Calculated properties

threefold-coordinated Si atom with one dangling bond and three Si neighbours, near the interface between HfO₂ and Si(001), 0.7 Å into the Si from interface 2, the lower (001) face of Si against HfO2, total charge -1, reaction: Si-H → bare Si + H in a nearby bond | HSE (remark: one path at one site in one model; this method missed its lab check) | energy of the transition state relative to the neutral passivated site alone and an electron at the conduction edge of Si 1.84 eV